Computed values

We ran PBEsol on a sheet of WS2 and found that its work function is 5.58 eV. We ran r²SCAN on a sheet of TaWSe4 and found that its work function is 5.44 eV.